{"formula": "fluorinated m-ZrO2(-111) with 18.0 F/nm²", "case": "ligand transfer F* + TiCl4 → Cl* + TiFCl3, which hands Cl to a top Zr atom (originally bonded to 5 F and 3 O; already with 2 Cl in place of as many F), A = 1.33 nm² per surface cell", "xc": "RPBE//r2SCAN+rVV10", "remark": "r2SCAN+rVV10 missed its lab check on barriers; a lower path may exist; other bonds change too; the ligand ends on another atom; the saddle covers only part of the step; the starting surface has a lower form; the surface is metastable, as it has a lower form", "effective activation energy E_a,eff (largest uphill climb from any state to a later one, desorption included) [eV]": 1.38}
{"formula": "O diffusion into the Rh(111) surface", "case": "adsorbed oxygen at 14.2 atoms per nm² (8 per cell), only the most loosely bound atom leaving the adlayer, from its most favorable surface site to its most favorable site at most 2.15 Å below the surface", "xc": "BEEF-vdW on rescaled rev-vdW-DF2 geometries", "remark": "not checked against measurements; the saddle leads to a state with a displaced host atom", "ZPE-uncorrected overall barrier [eV]": 2.34}
{"formula": "fluorinated m-HfO2(-111) with 18.3 F/nm²", "case": "ligand transfer F* + Al(CH3)3 → CH3* + AlF(CH3)2, which hands CH3 to a top Hf atom (originally bonded to 5 F and 3 O; already with 1 CH3 in place of as many F), A = 1.31 nm² per surface cell", "xc": "rev-vdW-DF2//r2SCAN+rVV10", "remark": "r2SCAN+rVV10 missed its lab check on barriers; a higher saddle may lie on the way; a surface atom is also pulled from its site; the product has a lower form; the starting surface has a lower form; the surface is metastable, as it has a lower form", "effective activation energy E_a,eff (largest uphill climb from any state to a later one, desorption included) [eV]": 2.15}
{"formula": "α-cristobalite SiO2(101) with 4.9 single silanols per nm²", "case": "etch step (*NH)3SiF + HF(g) + HF(g) → (*NH)2SiF2 + *NH2 + HF(g) (HF breaking the Si-N back bond, with a second HF as the proton's relay; NH in place of three of the site's O neighbours), 1.63 nm² cell", "xc": "rev-vdW-DF2//r2SCAN+rVV10", "remark": "r2SCAN+rVV10 missed its lab check on barriers; a better way to the gas may need less; a higher saddle may lie on the way; the saddle covers only a later part of the step", "effective activation energy E_a,eff (largest uphill climb from any state to a later one, desorption included) [eV]": 0.78}
{"formula": "indiffusion of atomic oxygen at the aluminum/ruthenium-terminated RuAl(110) surface", "case": "adsorbed oxygen at 10.5 atoms per nm² (8 per cell), only the most loosely bound atom leaving the adlayer, from its most favorable surface site to its most favorable site at most 2.15 Å below the surface", "xc": "BEEF-vdW on rescaled rev-vdW-DF2 geometries", "remark": "not checked against measurements; the saddle leads to a state with another adatom moved", "ZPE-uncorrected overall barrier [eV]": 1.23}
{"formula": "C diffusion into the Ti(0001) surface", "case": "1.9 × 10¹⁴ C atoms/cm², migration from the most favorable site no deeper than 2.15 Å to the most favorable one 2.15–4.3 Å deep", "xc": "RPBE on rescaled rev-vdW-DF2 geometries", "remark": "the same calculation in rev-vdW-DF2 missed its lab check; magnetic, but relaxed without spin; a whole plane shifted sideways, so it may depend on the slab's size", "ZPE-uncorrected overall barrier [eV]": 1.43}
{"formula": "otherwise hydrogen-terminated Ge(001) 2x1 surface", "case": "reaction SiH2Cl* + H* → SiH2* + HCl(g) (elimination from an adsorbed fragment; the group's Cl leaves with the other site's H) at neighbouring atoms of two dimers in one row (Ge-SiH2Cl and Ge-H), lateral cell area of 2.56 nm²", "xc": "r2SCAN+rVV10", "remark": "not checked against measurements; the path ends above the lowest product, and the step's own rise may be far lower; the path's product lies well above the lowest", "maximum uphill energy along the full pathway through desorption, from any state to any later one [eV]": 3.01}
{"formula": "hydroxylated α-Al2O3(0001) surface (15.3 bridging OH nm⁻²)", "case": "reaction O-H* + Mn(iPr-amd)2 → O-Mn(iPr-amd)* + HiPr-amd (first ligand exchange; iPr-amd = N,N'-diisopropylacetamidinato), lateral cell area of 1.37 nm²", "xc": "HSE06-D3(BJ)//r2SCAN+rVV10", "remark": "r2SCAN+rVV10 missed its lab check on barriers", "maximum uphill energy along the full pathway through desorption, from any state to any later one [eV]": 1.09}
{"formula": "out-diffusion of H toward the ferromagnetic Ni(111) surface", "case": "10.5 H/nm² adlayer (5 per cell), initial state: weakest-bound atom at its most stable site up to 2.15 Å deep, final state: at its most stable surface site, others adsorbed throughout", "xc": "rev-vdW-DF2", "remark": "not checked against measurements", "ZPE-uncorrected overall barrier [eV]": 0.23, "barrier zero-point correction ΔZPE [eV]": 0.06, "kinetic prefactor (300 °C) [s⁻¹]": 8.1e+12}
{"formula": "2×1-reconstructed Si(100) surface with each dimer atom capped by a single hydrogen atom", "case": "reaction Si-H* + Al(acac)3 → Si-Al(acac)2* + Hacac (ligand exchange on a hydrogen-ended surface), lateral cell size 1.18 nm²", "xc": "RPBE//r2SCAN+rVV10", "remark": "not checked against measurements; crowded by its periodic images; includes a rearrangement after desorption", "maximum rise in energy from any state to a later one on the full reaction and desorption profile [eV]": 3.30}
{"formula": "S out-diffusion at the Pd(111) surface", "case": "absorbed S (up to 2.15 Å deep) to adsorbed, each in its lowest-energy site, 1.7 atoms/nm²", "xc": "RPBE on rescaled rev-vdW-DF2 geometries", "remark": "not checked against measurements; a host atom moved far off its site", "ZPE-uncorrected overall barrier [eV]": 0.33}
{"formula": "upward diffusion of subsurface fluorine at the Al/Co-terminated (110) facet of CoAl", "case": "4.4 F/nm² adlayer (3 per cell), initial state: weakest-bound atom at its most stable site up to 2.15 Å deep, final state: at its most stable surface site, others adsorbed throughout", "xc": "rev-vdW-DF2", "remark": "not checked against measurements", "ZPE-uncorrected overall barrier [eV]": 0.08, "barrier zero-point correction ΔZPE [eV]": -0.03, "kinetic prefactor (300 °C) [s⁻¹]": 8.7e+12}
{"formula": "Ru(10-10) with 4.4 F per nm² on its terrace", "case": "etch step *RuO3 + *F → RuO3F(g) (the Ru is an adatom, and takes F from the terrace), 0.92 nm² cell", "xc": "r2SCAN+rVV10", "remark": "not checked against measurements; its electronic state is in doubt; r2SCAN+rVV10's magnetism here may be an artefact; the open-shell product is less sure; the saddle may be that of another motion", "effective activation energy E_a,eff (largest uphill climb from any state to a later one, desorption included) [eV]": 7.09}
{"formula": "tetragonal SrTiO3(001) (SrO termination), hydroxylated: 3.3 nm⁻² OH bridging two Sr, 3.3 nm⁻² lattice OH", "case": "etch step *Sr + *OH + HBr(g) → *Sr-Br + H2O(g) (HBr turning OH into H2O, with its Br going to Sr), A = 1.21 nm² per surface cell", "xc": "r2SCAN+rVV10", "remark": "not checked against measurements; a higher saddle may lie on the way; no saddle was found; the surface is metastable, as it has a lower form", "effective activation energy E_a,eff (largest uphill climb from any state to a later one, desorption included) [eV]": 0.62}
{"formula": "amorphous Si2N2O with 1.7 NH2, 3.4 OH and 3.4 NH per nm²", "case": "etch step (*N)(*O)2Si(OH) + H2O(g) + H2O(g) → (*N)(*O)Si(OH)2 + *OH + H2O(g) (H2O breaking the Si-O back bond, with a second H2O as the proton's relay), at the Si that starts bonded to O at 1.62, O at 1.63, O at 1.63 and N at 1.71 Å, whose 1.63 Å bond breaks, 1.18 nm² cell", "xc": "r2SCAN+rVV10", "remark": "this method missed its lab check on barriers; a better way to the gas may need less; its edge-sharing tetrahedra may be unusually reactive; one patch of a glass that a learned potential made; one site of one small amorphous model; the surface is metastable, as it has a lower form", "largest forward energy span between any two states of the reaction profile, including desorption [eV]": 1.63}
{"formula": "inward diffusion of O at the TiN(100) surface", "case": "adsorbed oxygen at 5.6 atoms per nm² (4 per cell), only the most loosely bound atom leaving the adlayer, from its most favorable surface site to its most favorable site at most 2.15 Å below the surface", "xc": "r2SCAN+rVV10 on rescaled rev-vdW-DF2 geometries", "remark": "not checked against measurements; metastable, as a structure with a displaced host atom lies lower; a lower route may have been missed", "ZPE-uncorrected overall barrier [eV]": 3.02}